First-principles data

gaseous Mg(nacnac)2, nacnac: N,N'-dimethyl-2,4-pentanediiminato
functional: PBE0-D3(BJ)
Mg-N internuclear separation (center-ligand): 2.027 Å
IAO partial charge of the central Mg atom: 1.59 e
Bader charge of the central Mg atom: 1.71 e